gaseous GeCl3(OH)⁻, doublet, anion of: trichloro(hydroxy)germane; ωB97X-D3(BJ); widest Cl–Ge–O angle: 104 degrees
gaseous GeCl3(OPh)⁺, doublet, cation of: trichloro(phenoxy)germane; ωB97X-D3(BJ); widest Cl–Ge–O angle: 106 degrees
gaseous GeCl3(OiPr)⁻, doublet, anion of: trichloro(isopropoxy)germane; ωB97X-D3(BJ); widest Cl–Ge–O angle: 102 degrees